First-principles data

| Crystal | Case | Method | Closest-contact distance between adsorbate H and surface Cl atoms not bonded to each other [Å] | Largest adsorption-induced change in Se-H bond length [Å] |
|---|---|---|---|---|
| H₂Se adsorption on Si(100)-2×1 with a single Cl on each atom of every dimer | coverage 0.85 × 10¹⁴ cm⁻², molecular state | r2SCAN+rVV10 | 3.04 | 0.001 |